First-principles data

According to HSE06 ΔSCF on r2SCAN+rVV10 geometries, a Co atom (bonded to 7 C, and to Ga of the surface) of intact adsorbed CoCp(CO)2 on clean (101̄0)-oriented GaN surface (coverage 1.01 per nm²) (remark: not checked against measurements; less sure for a transition metal in a compound) has a Co 2p3/2 binding energy shift with respect to Co bonded to 7 C in gas-phase CoCp(CO)2 of -0.83 eV.
At the r²SCAN level, Si_Al near the a-Al₂O₃/a-SiO₂ interface (4.9 Å into the amorphous Al2O3 from interface 2, at a site bonded to 5 O) (remark: one site in one model; the glass itself may hold the carrier; includes a wider rearrangement of the stack; not converged with the cell's size; the same calculation in HSE06 missed its lab check) shows a (+1/-1) charge transition level above the a-Al₂O₃ VBM of 3.99 eV.